Computed values

crystal & space group & case & theory & result \\
\hline
Li2IrReO6 & R-3 & Zn substituting for Li, 25% Zn & PBE & lattice constant a 5.169 Å; lattice constant c 13.41 Å; mean distance from the doped site to its 3 nearest neighbours 1.933 Å; change in volume per atom 1.981 % \\
HfTaN$_{2}$ & P$\bar{6}$m2 & Se$_{\mathrm{N}}$ defect, 1 out of 18 & PBEsol & lattice constant a 3.049 Å; lattice constant c 5.595 Å; mean distance from the doped site to its 6 nearest neighbours 2.429 Å; change in volume per atom 3.785 % \\
CoPt$_{2}$NiSi$_{4}$ & Pm & Fe$_{\mathrm{Ni}}$ defect, 1 out of 4 & r2SCAN & lattice constant a 5.305 Å; lattice constant b 3.401 Å; lattice constant c 5.885 Å; mean distance from the doped site to its 10 nearest neighbours 2.512 Å; change in volume per atom -0.243 % \\
Ti$_{4}$MoN$_{5}$ & C2/m & - & PBEsol & lattice constant a 9.926 Å; lattice constant b 2.968 Å; lattice constant c 7.352 Å; density 6.319 g/cm³; mean distance to the nearest neighbour 2.076 Å; β of the conventional cell 119.8 ° \\
Mg$_{3}$NiC$_{4}$ & Immm & - & PBEsol & lattice constant a 3.316 Å; lattice constant b 4.323 Å; lattice constant c 11.73 Å; density 3.549 g/cm³; mean distance to the nearest neighbour 1.809 Å; shortest distance between two atoms 1.364 Å \\
K2MgH4 & I4/mmm & O substituting for H (2-fold site), under +3.6% of biaxial strain in the (001) plane, 5% O & PBEsol & lattice constant a 4.135 Å; lattice constant c 13.18 Å; mean distance from the doped site to its 2 nearest neighbours 1.954 Å; change in volume per atom 0.039 % \\
B$_{2}$NP & Cm & - & PBEsol & lattice constant a 15.03 Å; lattice constant b 2.867 Å; lattice constant c 4.776 Å; density 3.225 g/cm³; mean distance to the nearest neighbour 1.672 Å; β of the conventional cell 90.11 ° \\
NbC & F$\bar{4}$3m & - & PBEsol & lattice constant a 4.798 Å \\